Simulation summary

DFT-r2SCAN gives MgHf2O5 in Pnma, orthorhombic (non-spin-polarized) a volume of 12.5 Å³/atom.
DFT-r2SCAN gives NaMoRe2O6 in P-1, triclinic (non-spin-polarized) a volume of 10.7 Å³/atom.
DFT-r2SCAN gives Zr2SiN4 in P2_1/m, monoclinic a volume of 12.3 Å³/atom.
r2SCAN+rVV10 gives KBa3PbBi in Pmc2_1, orthorhombic a volume of 43.6 Å³/atom.
r2SCAN+U predicts that Fe2O2(TeO3) in P2_1/c, monoclinic has a volume of 12.6 Å³/atom.
r2SCAN+rVV10 predicts that Ti3AuSb5 in P-1 has a volume of 20.9 Å³/atom.
r2SCAN+rVV10 predicts that Sc3Si4Bi3 in Pmmm has a volume of 21.3 Å³/atom.
r2SCAN+rVV10 predicts that AuVSe3 in Pm, monoclinic has a volume of 24.1 Å³/atom.